Computed values

Q: What does rev-vdW-DF2 give for BAs (P63/mmc) (+3% biaxial strain in the (0001) plane)?
A: The lowest zone-center optical phonon frequency (negative if imaginary) is 26.23 cm-1.

Task: estimate the PET-OMat-S (machine-learned potential) result for AuInSn2 (P-3m1).
Answer: heat of formation -0.07 eV per atom